Au on 1-plane BeTe on GaP(110) / PBEsol line-up and work functions (HSE06 valence edge cancels) / FLP factor S 0.29
Ir/BeTe stack on (110) silicon (BeTe thickness: 1 atomic layers) / PBEsol line-up and work functions (HSE06 valence edge cancels) / FLP factor S 0.15
rhodium on a film of 2 ZnSe atomic layers on (110)-oriented GaP / PBEsol line-up and work functions (HSE06 valence edge cancels) / FLP factor S 0.13